When Pd_{Hf} in m-HfO2 (charge +1, spin 1/2, about C1 symmetry, nucleus: O with 1 Pd at 1.97 Å and 3 Hf at 2.16 to 2.30 Å, 3.97 Å from the atom with the most spin) is calculated with r²SCAN on HSE06 geometries, the quadrupolar coupling constant χ of oxygen-17 is -6.83 MHz and the net unpaired spin inside the atomic Voronoi polyhedron is 0.001 electrons.
When a nearest-neighbor Sc_{Zr}–Ga_{Zr} pair in m-ZrO2 (charge -1, spin 1/2, about C1 symmetry, nucleus: O with 3 Zr at 2.05 to 2.20 Å, 2.73 Å from the atom with the most spin) is calculated with r²SCAN on HSE06 geometries (remark: this charge is never the stable one; the sign means little, as η is near 1), the quadrupolar coupling constant χ of oxygen-17 is 1.09 MHz.
We ran r²SCAN on HSE06 geometries on a nearest-neighbor V_{O}–F_{O} pair in theta-Al2O3 (charge 0, spin 1/2, on the O site with 3 Al at a mean 1.83 Å and the O site with 3 Al at a mean 1.79 Å, about C1 symmetry, nucleus: O with 4 Al at 1.84 to 2.00 Å, 3.21 Å from the atom with the most spin) and found that its quadrupolar coupling constant χ of oxygen-17 is -0.69 MHz and its net unpaired spin inside the atomic Voronoi polyhedron is 0.026 electrons.